First-principles data

Formula & Space group & Functional & Result \\
\hline
Ti2NbMo3 & Imma & r²SCAN & bare Drude plasma energy 6.11 eV; unscreened plasma energy (minimum over polarisation directions) 5.58 eV; lowest-energy plasmon 10.98 eV; Q_LSP (−ε′/ε″) at 633 nm 0.11; solar absorptance at zero transmittance 31 %; luminous transmittance T_lum for a 10 nm thin film 22 % \\
Fe2P-type Pd2Ge & - & r²SCAN & bare Drude plasma energy 4.89 eV; unscreened plasma energy (minimum over polarisation directions) 4.55 eV; lowest-energy plasmon 15.94 eV; solar absorptance at zero transmittance 43 %; luminous transmittance T_lum for a 10 nm thin film 18 %; hyperbolic bandwidth 0.00 eV \\
Yb5Au3 & I4/mcm & r²SCAN & bare Drude plasma energy 2.29 eV; unscreened plasma energy (minimum over polarisation directions) 2.08 eV; lowest-energy plasmon 9.26 eV; Q_LSP (−ε′/ε″) at 633 nm 0.50; solar absorptance at zero transmittance 35 %; luminous transmittance T_lum for a 10 nm thin film 29 % \\
La6CO5 & C2/m & r²SCAN & bare Drude plasma energy 5.01 eV; unscreened plasma energy (minimum over polarisation directions) 4.81 eV; lowest-energy plasmon 12.64 eV; Q_LSP (−ε′/ε″) at 633 nm 0.42; solar absorptance at zero transmittance 38 %; luminous transmittance T_lum for a 10 nm thin film 72 % \\
Ca2Zn5Al3 & Ibam & r²SCAN & bare Drude plasma energy 5.75 eV; unscreened plasma energy (minimum over polarisation directions) 5.52 eV; lowest-energy plasmon 12.78 eV; Q_LSP (−ε′/ε″) at 633 nm 0.35; solar absorptance at zero transmittance 33 %; luminous transmittance T_lum for a 10 nm thin film 29 % \\
Ba2RhPd3As4 & P-4m2 & r²SCAN & bare Drude plasma energy 4.16 eV; unscreened plasma energy (minimum over polarisation directions) 1.18 eV; lowest-energy plasmon 12.77 eV; Q_LSP (−ε′/ε″) at 633 nm 0.38; solar absorptance at zero transmittance 45 %; luminous transmittance T_lum for a 10 nm thin film 48 % \\
RuSi (ruthenium monosilicide) & Pnma & r²SCAN & bare Drude plasma energy 3.49 eV; unscreened plasma energy (minimum over polarisation directions) 3.40 eV; lowest-energy plasmon 23.71 eV; solar absorptance at zero transmittance 52 %; luminous transmittance T_lum for a 10 nm thin film 27 %; hyperbolic bandwidth 0.00 eV \\
HfTi3Bi2As2 & P3m1 & r²SCAN & bare Drude plasma energy 2.10 eV; unscreened plasma energy (minimum over polarisation directions) 1.91 eV; lowest-energy plasmon 18.02 eV; solar absorptance at zero transmittance 47 %; luminous transmittance T_lum for a 10 nm thin film 24 %; hyperbolic bandwidth 0.00 eV \\
Ru2Pt3 & R-3m & r²SCAN & bare Drude plasma energy 7.62 eV; unscreened plasma energy (minimum over polarisation directions) 5.09 eV; Q_LSP (−ε′/ε″) at 633 nm 1.2; solar absorptance at zero transmittance 19 %; luminous transmittance T_lum for a 10 nm thin film 12 %; hyperbolic bandwidth 0.00 eV \\
Nb3Mo3B4 & Amm2 & r²SCAN & bare Drude plasma energy 4.24 eV; unscreened plasma energy (minimum over polarisation directions) 3.96 eV; lowest-energy plasmon 23.75 eV; solar absorptance at zero transmittance 41 %; luminous transmittance T_lum for a 10 nm thin film 16 %; hyperbolic bandwidth 0.00 eV \\
Y3Pt4Al7 & C2/m & r²SCAN & bare Drude plasma energy 3.66 eV; unscreened plasma energy (minimum over polarisation directions) 2.40 eV; lowest-energy plasmon 15.93 eV; Q_LSP (−ε′/ε″) at 633 nm 0.36; solar absorptance at zero transmittance 37 %; luminous transmittance T_lum for a 10 nm thin film 26 % \\
Y2Ru2Ir3B4 & Fmmm & r²SCAN & bare Drude plasma energy 3.11 eV; unscreened plasma energy (minimum over polarisation directions) 2.81 eV; lowest-energy plasmon 19.87 eV; solar absorptance at zero transmittance 48 %; luminous transmittance T_lum for a 10 nm thin film 25 %; hyperbolic bandwidth 0.00 eV \\